Calculated properties

1. orthorhombic AlIn2N5ScY (Imm2): SevenNet-l3i5 (machine-learned potential) (remark: doubtful: the cell and its end members may not have kept one structure) energy of mixing from Sc2In2AlN5 and Y2In2AlN5 in the Imm2 structure 1.970 meV/atom